Simulation summary

GaAlGeSiAs₂ (space group P6₃mc) by r2SCAN+rVV10 => formation enthalpy -0.31 eV atom⁻¹
MgAg₃ (space group P4/mmm) by r2SCAN => formation enthalpy -0.13 eV atom⁻¹